Calculated properties

formula & system & functional & remark & result \\
\hline
gas-phase reaction ReO3Me → ReO2Me + O & - & ωB97M(2)//PBE0-D3(BJ) & not checked against measurements; a ground state's spin is unsure & bond dissociation enthalpy at 298 K 640.1 kJ/mol \\
the gas-phase reaction Zn(acac)2(SMe2) → Zn(acac)2 + Me2S & acac: acetylacetonato & r2SCAN-D4//PBE0-D3(BJ) & not checked against measurements & bond dissociation enthalpy at 298 K 27.9 kJ/mol \\
gas-phase reaction Si3H8 → SiH(SiH3)2 + H & - & CCSD(T)//PBE0-D3(BJ) & - & bond dissociation enthalpy at 298 K 361.0 kJ/mol \\
the gas-phase reaction SeMe(SiH3) → SeMe + SiH3 & - & CCSD(T)//PBE0-D3(BJ) & - & bond dissociation enthalpy at 298 K 306.1 kJ/mol \\
gas-phase reaction Ti(NMe2)(OMe)3 → Ti(OMe)3 + NMe2 & - & CCSD(T)//PBE0-D3(BJ) & not checked against measurements & bond dissociation enthalpy at 298 K 303.4 kJ/mol \\
gas-phase reaction SiF3(NHMe) → SiF3 + NHMe & - & PBE0-D3(BJ) & not checked against measurements & bond dissociation enthalpy at 298 K 446.9 kJ/mol; reaction entropy at 298 K and 1 bar 167 J/(mol K) \\
gas-phase reaction La(SiH3)Cl2 → LaCl2 + SiH3 & - & r2SCAN-D4//PBE0-D3(BJ) & not checked against measurements & bond dissociation enthalpy at 298 K 217.2 kJ/mol \\
gas-phase reaction PCl2(OSiMe3) → PCl2 + OSiMe3 & - & ωB97M-V//PBE0-D3(BJ) & not checked against measurements & bond dissociation enthalpy at 298 K 432.7 kJ/mol; Gibbs energy of reaction at 298 K and 1 bar 377 kJ/mol; Gibbs energy of reaction at 500 K and 1 bar 337 kJ/mol; Gibbs energy of reaction at 700 K and 1 bar 298 kJ/mol \\
gas-phase reaction PMe2(OtBu) → PMe2 + OtBu & - & CCSD(T)//PBE0-D3(BJ) & not checked against measurements & bond dissociation enthalpy at 298 K 361.1 kJ/mol \\
the gas-phase reaction InMe2(SiH3) → InMe2 + SiH3 & - & r2SCAN-D4//PBE0-D3(BJ) & not checked against measurements & bond dissociation enthalpy at 298 K 240.2 kJ/mol \\
gas-phase reaction Mo(NtBu)2Et2 → Mo(NtBu)2Et + Et & - & r2SCAN-D4//PBE0-D3(BJ) & - & bond dissociation enthalpy at 298 K 246.9 kJ/mol \\
gas-phase reaction GaH3(SMe2) → GaH3 + Me2S & - & PBE0-D3(BJ) & this method missed its lab check & bond dissociation enthalpy at 298 K 78.7 kJ/mol; reaction entropy at 298 K and 1 bar 132 J/(mol K) \\
gas-phase reaction Ag(hfac)(thf) → Ag(hfac) + THF & hfac: hexafluoroacetylacetonato, thf: tetrahydrofuran & CCSD(T)//PBE0-D3(BJ) & not checked against measurements & bond dissociation enthalpy at 298 K 84.8 kJ/mol \\
gas-phase reaction RuCp(allyl)(CO) → RuCp(allyl) + CO & - & PBE0-D3(BJ) & this method missed its lab check & bond dissociation enthalpy at 298 K 220.7 kJ/mol; reaction entropy at 298 K and 1 bar 161 J/(mol K) \\
the gas-phase reaction BMe3(NCMe) → BMe3 + MeCN & NCMe: acetonitrile & r2SCAN-D4//PBE0-D3(BJ) & this method missed its lab check & bond dissociation enthalpy at 298 K 22.7 kJ/mol \\
gas-phase reaction SnMe(OMe)3 → SnMe(OMe)2 + OMe & - & CCSD(T)//PBE0-D3(BJ) & not checked against measurements & bond dissociation enthalpy at 298 K 334.4 kJ/mol \\